We ran DFT (r2SCAN) on the (110) surface of TaPd (P4/mmm) (11.8 Å film) and found that its surface energy is 2.50 J/m². We ran r2SCAN+SOC on the Zr$_4$Hf$_4$Sc$_3$(001) surface (Immm, no. 71) (17.4 Å thick layer) (remark: doubtful: it includes the strain energy of another functional's geometry) and found that its surface energy is 2.03 J/m². When the SnIn$_5$Ag$_2$(010) surface (Cm, no. 8) (6.4 Å thick layer) is calculated with optPBE-vdW (remark: doubtful: it includes the strain energy of another functional's geometry), the surface energy is 0.35 J/m². We ran MS-PBEl on the (11-20) surface of SrMgNiGa (R3m) (8.5 Å film) (remark: doubtful: it includes the strain energy of another functional's geometry) and found that its surface energy is 0.85 J/m². When the In$_5$Ge(010) surface (Cmmm, no. 65) (8.2 Å thick layer) is calculated with DFT (r2SCAN), the surface energy is 0.29 J/m². When the NiMnGe(001) surface (Pnma, no. 62) (7.0 Å thick layer) is calculated with PET-OMat-S (machine-learned potential), the surface energy is 1.67 J/m². When the InPd$_2$Ti(10$\bar{1}$0) surface (P6$_3$/mmc, no. 194) (11.4 Å thick layer) is calculated with r2SCAN+SOC (remark: doubtful: it includes the strain energy of another functional's geometry), the surface energy is 1.75 J/m². We ran DFT (r2SCAN) on the Cd$_2$KCsP$_2$(11$\bar{2}$0) surface (P$\bar{3}$m1, no. 164) (6.6 Å thick layer) and found that its surface energy is 0.51 J/m². When the NiIrCaP$_2$(100) surface (I$\bar{4}$m2, no. 119) (3.9 Å thick layer) is calculated with TM (remark: doubtful: it includes the strain energy of another functional's geometry), the surface energy is 1.33 J/m². When a (11$\bar{2}$0)-oriented surface of LaLuO$_3$ (lanthanum lutetium oxide) (P3m1, no. 156) (3.7 Å thick layer) is calculated with AM05, the surface energy is 1.03 J/m². When a (11$\bar{2}$0)-oriented surface of Nb$_2$GaC (niobium gallium carbide) (R$\bar{3}$m, no. 166) (6.2 Å thick layer) is calculated with DFT (r2SCAN), the surface energy is 2.42 J/m². We ran DFT (r2SCAN) on the InTi$_4$MgN$_2$(11$\bar{2}$0) surface (P$\bar{6}$m2, no. 187) (4.6 Å thick layer) and found that its surface energy is 1.93 J/m². When the AlIn$_2$Sb$_3$(010) surface (Cmc2$_1$, no. 36) (9.1 Å thick layer) is calculated with DFT (PBEsol), the surface energy is 0.41 J/m². When the WTa$_2$(001) surface (Cmcm, no. 63) (9.2 Å thick layer) is calculated with DFT (r2SCAN), the surface energy is 2.85 J/m². We ran rev-vdW-DF2 on the Pd$_2$Te(001) surface (I4/mmm, no. 139) (16.5 Å thick layer) (remark: doubtful: it includes the strain energy of another functional's geometry) and found that its surface energy is 1.36 J/m². We ran hybrid DFT (HSE06) on the (10-10) surface of Sc3PtGa2Al3 (P-62m) (5.8 Å film) (remark: doubtful: it includes the strain energy of another functional's geometry) and found that its surface energy is 1.84 J/m².